molecule of O<sub>2</sub> occupying an interstice of a low-density amorphous InGaZnO<sub>4</sub> network (mass density 4.75 g/cm³), at a site beside a void where it rests at charge 0 as a triplet O2 molecule, with O bonded to no metal, and O bonded to no metal by r2SCAN meta-GGA (remark: a learned potential made the glass; not checked against measurements, and a related check on crystals missed; one site in one model; in a larger cell the conduction band may take its electrons) -> effective correlation energy U 0.37 eV
near-interfacial V_O in a stack of nitrided SiO<sub>2</sub> on the polar basal planes of 4H-SiC, 4.3 Å into the amorphous SiO2 from interface 2, the C face, (000-1), of 4H-SiC against nitrided SiO2, at a site bonded to 2 Si by r2SCAN meta-GGA (remark: one site in one model; not converged with the cell's size; the same calculation in HSE06 missed its lab check) -> effective correlation energy U (charge +1) -1.41 eV
interstitial O in amorphous Ga-Zn oxide (Ga:Zn = 2:1), at a site where it rests at charge 0 as a peroxide ion, with O bonded to Ga at 2.06 Å, Ga at 2.22 Å, and O bonded to Ga at 1.95 Å, Ga at 2.08 Å by HSE06 (relaxed in HSE06) (remark: a learned potential made the glass; not checked against measurements, and a related check on crystals missed; one site in one model) -> effective correlation energy U -0.22 eV
N on O's site in amorphous In-Zn oxide (In:Zn = 1:2), mean over sites by HSE06 hybrid DFT (remark: a learned potential made the glass; not checked against measurements, and a related check on crystals missed; a single hole may be bound too weakly) -> effective correlation energy U -0.23 eV
substitutional nitrogen impurity (N_O) in amorphous In-Ga-Zn-O of composition In:Ga:Zn = 3:2:1, at an O site originally bonded to Ga at 1.88 Å, Zn at 1.98 Å, In at 2.36 Å, In at 2.58 Å by DD-PBE0 (remark: a learned potential made the glass; not checked against measurements, and a related check on crystals missed; a single hole may be bound too weakly; one site in one model) -> effective correlation energy U -0.20 eV
peroxy linkage formed by self-trapped holes (charge state +2) in an amorphous oxide of In and Zn in the atomic ratio 1:5, on atoms within a few Å of an O site at the top of the valence band, originally bonded to Zn at 1.89 Å, Zn at 1.91 Å, Zn at 1.93 Å by HSE06 (relaxed in HSE06) (remark: a learned potential made the glass; not checked against measurements, and a related check on crystals missed; one site in one model) -> effective correlation energy U -0.21 eV
near-interface Si dangling bond with three O back-bonds at SiO<sub>2</sub>/Si-strained Si<sub>0.5</sub>Ge<sub>0.5</sub>(001), 3.2 Å into the amorphous SiO2 from interface 2 by r2SCAN meta-GGA (remark: one site in one model; the same calculation in HSE06 missed its lab check) -> effective correlation energy U (charge 0) 1.51 eV
SiO2 on Si(001) under 1.5% biaxial compression, Si dangling bond (backed by three Si, a centre of the Pb family) near the interface, 0.9 Å into the Si from interface 1 by HSE06 hybrid DFT (remark: one site in one model; this method failed its lab check) -> effective correlation energy U (charge 0) 0.80 eV
a-In-Ga-O (In:Ga = 2:1) containing an O_i defect, at a site where it rests at charge 0 as a peroxide ion, with O bonded to In at 2.18 Å, In at 2.23 Å, In at 2.26 Å, and O bonded to In at 2.17 Å, In at 2.43 Å, In at 2.56 Å by DD-PBE0 (remark: a learned potential made the glass; not checked against measurements, and a related check on crystals missed; a single hole may be bound too weakly; one site in one model) -> effective correlation energy U -0.94 eV
interstitial O in amorphous In-Ga-Zn oxide (In:Ga:Zn = 5:1:6), at a site where it rests at charge 0 as a peroxide ion, with O bonded to Zn at 2.05 Å, Zn at 2.16 Å, In at 2.22 Å, and O bonded to Zn at 1.94 Å, Zn at 2.24 Å, In at 2.32 Å, Zn at 2.46 Å by r2SCAN meta-GGA (remark: a learned potential made the glass; not checked against measurements, and a related check on crystals missed; a single hole may be bound too weakly; one site in one model) -> effective correlation energy U -0.56 eV
one N atom replacing one O atom in amorphous In-Ga oxide (In:Ga atomic ratio 3:1), at an O site originally bonded to Ga at 1.93 Å, Ga at 1.93 Å, In at 2.13 Å by HISS (remark: a learned potential made the glass; not checked against measurements, and a related check on crystals missed; a single hole may be bound too weakly; one site in one model) -> effective correlation energy U -0.08 eV
N on O's site in amorphous In-Ga oxide (In:Ga = 1:5), at an O site originally bonded to Ga at 1.87 Å, Ga at 1.89 Å, In at 2.13 Å by HISS (remark: a learned potential made the glass; not checked against measurements, and a related check on crystals missed; a single hole may be bound too weakly; one site in one model) -> effective correlation energy U -0.10 eV
P_In near the interface of Al<sub>2</sub>O<sub>3</sub> on InP(001) with In termination, 0.9 Å into the InP from interface 1, the upper cation-terminated (001) face of InP against Al2O3, at a site bonded to 3 O + 2 P by TASK (remark: one site in one model; a charge may be bound only by the small cell; the same calculation in HSE06 missed its lab check) -> effective correlation energy U (charge -1) 0.25 eV